Within r2SCAN, Zn_i in amorphous CaMgSi₂O₆ (q = +2, average of the lowest-energy sites of the cells) (remark: a learned potential made the glass) is found to have a Bader charge of Zn of 1.35 e and a net spin moment of 0 μB.
A boron–carbon defect pair (B_Si–Cᵢ) in diamond cubic Si [Fd3̄m, #227] (charge +1, C3v symmetry, local vibrational mode: the highest of 2, mainly a stretch of C-B) was studied in r2SCAN (remark: the structure may be metastable in r2SCAN), where its harmonic wavenumber equals 1411 cm-1, its harmonic wavenumber (64-site cell, one k-point) equals 1419 cm-1, its harmonic wavenumber (¹³C in place of ¹²C at the defect's C) equals 1390 cm-1 and its harmonic wavenumber (¹⁰B in place of ¹¹B at the defect's B) equals 1452 cm-1.
Within r2SCAN, oxygen vacancy with incorporated hydrogen near the interface between amorphous HfO₂ and the amorphous InGaZnO₄ beneath it (1.0 Å into the a-InGaZnO₄ from interface 1) (remark: one site in one model; one charge is only metastable; the passivant doesn't stay bonded at the defect; includes a wider rearrangement of the stack; its depth differs with its charge; the same calculation in HSE06 missed its lab check) is found to have a transition level above valence band of amorphous InGaZnO4 (+1/0) of 3.55 eV and a transition level above valence band of amorphous InGaZnO4 (+1/-1) of 2.87 eV.
Within HSE06, an antimony-on-gallium substitution (Sb_Ga) in beta-Ga₂O₃ [C2/m, #12] (ground-state structure at each charge state q) (remark: not checked against measurements) is found to have a transition level above valence band (+2/0) of 3.53 eV, a pressure coefficient of the transition level's height above the valence band (+2/0) of 30 meV/GPa and a pressure coefficient of the transition level's depth below the conduction band (+2/0) of 16 meV/GPa.
Within r²SCAN-D4//ωB97X-D3(BJ), gaseous ZrCl2(NEtMe) (name: dichloro(ethylmethylamido)zirconium) (remark: not checked against measurements) is found to have a vertical ionization energy of 6.83 eV, an adiabatic ionization energy (the cation is rearranged) of 6.54 eV, a vertical electron affinity of 0.55 eV, an adiabatic electron affinity of 0.62 eV and an anion vertical detachment energy of 0.66 eV.
the gas-phase reaction WHCl4 → WCl3 + HCl was studied in CCSD(T)//PBE0-D3(BJ) (remark: not checked against measurements), where its reaction enthalpy at 298 K equals 121.3 kJ/mol.
Within RPBE ΔSCF on r²SCAN+rVV10 geometries, a Zn atom (in C2H5Zn; bonded to C, and to 3 Rh of the surface) of the adsorbed product of the step ZnEt2 → ZnEt* + Et* on clean Rh(111) surface (surface coverage 1.01 nm⁻²) (remark: not checked against measurements; the product may have lower forms) is found to have a core-level Zn 2p3/2 binding-energy shift (relative to Zn bonded to 2 C in gaseous ZnEt2, after adding the adsorbate-free surface's work function) of -2.52 eV.
Within ωB97M-V//PBE0-D3(BJ), the gas-phase reaction Ni(dmap)2 + H2O → Ni(OH)(dmap) + Hdmap (dmap: 1-dimethylamino-2-propoxo) (remark: not checked against measurements; unsure, as CCSD(T) disagrees; a ground state's spin is unsure) is found to have a reaction enthalpy at 298 K of 89.6 kJ/mol, a Gibbs energy of reaction at 298 K and 1 bar of 63 kJ/mol, a Gibbs energy of reaction at 500 K and 1 bar of 45 kJ/mol and a Gibbs energy of reaction at 700 K and 1 bar of 27 kJ/mol.
Within transition-state theory on HSE06-D3(BJ)//r²SCAN+rVV10, bis(tert-butylimido)bis(dimethylamido)molybdenum adsorbed on a full inhibitor layer of bis(dimethylamino)dimethylsilane (bound by SiMe2(NMe2)2 + H* → SiC4H12N* + C2H7N; 2.1 per nm²), less one molecule per cell, on amorphous SiO₂ with 4.1 OH per 100 Å² of surface (A = 1.45 nm², P = 10 Pa) (remark: not checked against measurements; one patch of a glass that a learned potential made; the reference layer relaxed to a lower form; the slab has a lower form; with estimated vibrations) is found to have a log10 of the equilibrium fractional coverage by the intact molecule, ignoring reactions (250 °C) of -7.1.
gaseous YBr2 (name: yttrium dibromide) was studied in ωB97M-V//ωB97X-D3(BJ) (remark: not checked against measurements), where its vertical ionization energy equals 6.62 eV, its adiabatic ionization energy equals 6.54 eV, its vertical electron affinity equals 1.50 eV, its adiabatic electron affinity equals 1.70 eV and its anion vertical detachment energy equals 1.77 eV.
Within DD-RSH-CAM + a hydrogenic model with r²SCAN's band mass, La on Ge's site in alpha-GeTe [R3m] (remark: spin-orbit coupling matters here, and is left out; less sure for a partly filled d or f shell; this method missed its lab check) is found to have a transition level above valence band (+1/0) of 0.55 eV and a transition level below conduction band (+1/0) of 0.00 eV.
Within r²SCAN+rVV10, the reaction Hf(NMe2)4 → Hf(NMe2)3* + NMe2* (Hf(NMe2)4 = tetrakis(dimethylamido)hafnium) at a full inhibitor layer of (dimethylamino)trimethylsilane (bound by SiMe3(NMe2) → SiC5H14N* + ½ H2; 2.0 per nm²), less one molecule per cell, on clean Co(0001) surface (1.47 nm² supercell) (remark: an unconfirmed saddle; the inhibitors move aside, over an unknown barrier) is found to have a Bader charge of the reacting Hf atom at the transition state of 2.22 e and a Bader charge of the reacting N atom at the transition state of -1.10 e.
NH₃ on the bare copper (100) surface (intact molecule, surface coverage 0.99 nm^-2) was studied in rev-vdW-DF2, where its shortest bond from adsorbate N to surface Cu equals 2.09 Å.
Within optB88-vdW//r²SCAN+rVV10, the reaction O-H* + Mo(MeCp)(CO)2(NO) → O-Mo(CO)2(NO)* + MeCpH (Mo(MeCp)(CO)2(NO) = dicarbonyl(methylcyclopentadienyl)(nitrosyl)molybdenum) on hydroxylated (1̄11) surface of monoclinic ZrO₂, with 4.5 bridging OH groups per nm² (1.33 nm² supercell) (remark: not checked against measurements) is found to have a reaction energy (from the separated reactants to the adsorbed products) of -0.34 eV, a reaction energy (from the separated reactants to the separated products) of 0.15 eV and a desorption energy of the gaseous product of 0.49 eV.
Within PBE0-D3(BJ)//ωB97X-D3(BJ), the gas-phase dissociative electron attachment e⁻ + OPh → Ph⁻ + O (parent molecule: phenoxyl radical) (remark: not checked against measurements) is found to have a thermochemical threshold energy at 0 K of 4.52 eV.
Within ωB97X-D3(BJ), gaseous CoClBr2⁻ (quartet, anion of: dibromochlorocobalt) is found to have a Hirshfeld charge on the Co atom of 0.23 e, a Hirshfeld charge on the Cl atom of -0.41 e, a Hirshfeld charge on each Br atom of -0.41 e, a Hirshfeld spin population on the Co atom of 2.69, a Hirshfeld spin population on the Cl atom of 0.11 and a Hirshfeld spin population on each Br atom of 0.10.
H interstitial in amorphous In-Ga-Zn-O (In:Ga:Zn = 1:2:1) (mean over 3 sites with 1 In + 1 Ga around the site, Fermi level at the conduction band minimum, against ½H2) was studied in HSE06 (remark: a learned potential made the glass; not checked against measurements), where its formation energy (charge -1, counting only the hydride at -1) equals 0.70 eV.
Within scalar-relativistic CCSD(T), an isolated neutral Ge–Nb atom pair (lowest-energy state found, classical scattering from the repulsive branch, as a function of c.m. collision energy) (remark: not checked against measurements) is found to have a momentum-transfer cross section (at 100 eV) of 4.37 Å², a momentum-transfer cross section (at 300 eV) of 2.70 Å², a momentum-transfer cross section (at 1000 eV) of 1.45 Å² and a momentum-transfer cross section (at 3000 eV) of 0.784 Å².
Within PBE0-D3(BJ) on r²SCAN+rVV10 geometries, the reaction Zr-O + H2O → Zr-OH + H-O of one molecule with one Zr-O bond in amorphous-phase ZrSiO₄ (one representative site: d(Zr–O) = 1.99 Å, ∠Zr–O–Si = 160°, attacked Zr neighbors 8 O, leaving O neighbors 1 Si + 1 Zr) (remark: barely checked against measurements; a learned potential made the glass; other bonds change too; probably about 0.2 eV too low, to judge by coupled cluster on molecules; the search is unsure in glasses with a metal; the attacked bond doesn't fully break; a higher saddle may lie on the way) is found to have a transition-state energy (relative to the free gas and the empty glass) of 1.56 eV.
A Ga atom (with a share of the trapped electrons; neighbours O at 1.89, 1.90 and 1.95 Å; nearest metal Zn at 2.42 Å; 1.75 Å from the defect) at an O vacancy (charge 0; the missing O was bonded to 1 In, 1 Ga and 1 Zn; nearest metals Zn at 1.7 Å, Ga at 1.7 Å, In at 2.5 Å, Ga at 2.6 Å and In at 2.9 Å) in InGaZnO₄ with an amorphous structure was studied in r2SCAN (remark: such values missed their lab check; a learned potential made the glass; includes a lasting rearrangement of the glass; the sign means little, as η is near 1), where its quadrupole coupling C_Q of ⁷¹Ga equals 16.4 MHz and its field-gradient asymmetry η equals 0.91.
the reaction MoOCl* → MoO* + Cl* on Si-terminated Mo3Si(110) was studied in harmonic transition-state theory on RPBE//rev-vdW-DF2, where its log10 of the forward rate constant in s⁻¹ (200 °C) equals 1.5, its log10 of the forward rate constant in s⁻¹ (300 °C) equals 3.4, its log10 of the forward rate constant in s⁻¹ (400 °C) equals 4.7 and its log10 of the backward rate constant in s⁻¹ (300 °C, per site at unit coverages) equals 9.2.
Within r²SCAN+rVV10, ZrO₂ (Pca2₁) doped with Ce at 6.25% of the cation sublattice ((001) epitaxial film, biaxial strain of +1%, alloy modelled by one Zr₃₀Ce₂O₆₄ SQS, spatially uniform switching where the spacer layers turn polar and the polar layers turn into spacers) is found to have a volume per cation site (at the transition state) of 34.93 Å³ and a calculated band gap (at the transition state) of 2.59 eV.
an intermediate in the gas-phase ligand-exchange reaction TaBr₅ + Al(CH₃)₃ → Ta(CH₃)Br₄ + Al(CH₃)₂Br (singlet, both breaking and forming bonds present) was studied in PW6B95-D3(BJ)//ωB97X-D3(BJ) (remark: not checked against measurements), where its enthalpy at 298 K relative to the separated reactants equals -81.9 kJ/mol.
Within ωB97M-V/C-PCM//B3LYP-D4 with no outer waters, the binding of NH₂OH to [La(H₂O)₉]³⁺ in water to give [La(NH₂OH)(H₂O)₇]³⁺ and 2 H₂O (ligand, in any protonation state: hydroxylamine) (remark: the same calculation in ωB97M-V/SMD missed its lab check) is found to have a log10 of the binding constant at 25 °C of -3.6.